| compound | space group | system | functional | remark | result |
|---|---|---|---|---|---|
| Au₃Cu₂ | I4/mmm, No. 139 | - | r2SCAN+rVV10 | doubtful | density of states within about 0.4 eV of the Fermi level 0.252 states/eV per atom |
| AgAlO2 | P63/mmc | Li substituting for Al, 1 in 8 | SCAN | - | net spin moment of the cell 2 μB; largest spin moment on one atom 0.144 μB |
| PbMn₂Br₆ | C2/m, No. 12 | two-dimensional crystal, 1 layer | r2SCAN+rVV10 | doubtful: the k-points may have missed a band edge, or a crossing of bands | mean electron effective mass 1.49 electron masses |
| Ru₂CuAl₃ (100) surface | P4/nmm, No. 129 | 8.5 Å film | HSE12s | doubtful: it includes the strain energy of another functional's geometry | surface energy 2.03 J/m² |
| pyrite-type PdN₂ | Pa3̄, No. 205 | Pd-site Li, 1 in 16 | PET-MAD-S 1.6 (machine-learned potential) | - | substitution energy -2.25 eV |
| MgGa₅ (110) surface | C2/m, No. 12 | 14.7 Å film | r2SCAN meta-GGA | - | computed band gap 0.00 eV |
| MgCd2O3 | Cmc21 | (100) surface, 5.3 Å film | sX-LDA | - | computed band gap 2.33 eV |
| PtAuAgZn | P4mm, No. 99 | Pt-site Ni, 1 in 8 | r2SCAN meta-GGA | - | lattice constant a 2.879 Å; lattice constant c 7.565 Å; mean distance from the doped site to its 12 nearest neighbours 2.735 Å; change in volume per atom -0.839 % |
| KAg₂SbSe₄ | I4̄2m, No. 121 | neutral vacancy on the Se sublattice, 32-atom cell, from the pure elements | DFT (PBEsol) | - | formation energy 0.32 eV |
| Mg₂CoBr₆ | P3̄1m, No. 162 | two-dimensional crystal, 1 layer | HSEsol | - | largest spin moment on one atom 2.649 μB |
| Pb₂HgSnTe₄ | P2/m, No. 10 | - | r2SCAN-L | doubtful: it includes the strain energy of another functional's geometry | formation energy -0.30 eV per atom |
| MoSCl₃ | P1̄, No. 2 | S-site P, 1 in 8 | r2SCAN+rVV10 | - | net spin moment of the cell 7 μB; largest spin moment on one atom 0.761 μB |